DFT results

r²SCAN+rVV10 gives beta-lead(II) oxide an exfoliation energy of 22.4 meV/Å².
hybrid DFT (HSE06) gives C<sub>2</sub>Cd<sub>3</sub>I<sub>4</sub>Se<sub>2</sub> in Pm, #6 a formation energy of -0.20 eV/atom.